{"compound": "LiNbO3-type ZnTiO3", "space_group": "R3c", "system": "+0.8% uniaxial strain along [1-100]", "method": "GGA-PBEsol", "volume [Å^3/atom]": 10}
{"compound": "Cs₂K₂ZnP₂", "space_group": "R3̄m", "system": "+1.5% biaxial strain parallel to (112̄0), zero out-of-plane strain", "method": "r²SCAN", "E_strain [meV atom⁻¹]": 1.954, "mean biaxial stress (tension positive) [GPa]": 0.521}